* RbAs (P212121): r²SCAN E$_{form}$ -0.57 eV per atom
* Zn4SeS3 (R3m): HSE06 E$_{form}$ -0.94 eV per atom
* monoclinic Ag$_{5}$BiO$_{4}$ (P2$_{1}$/c, monoclinic): HSE06 E$_{form}$ -0.32 eV per atom
* Nb2Co (I4/mcm): r²SCAN E$_{form}$ -0.09 eV per atom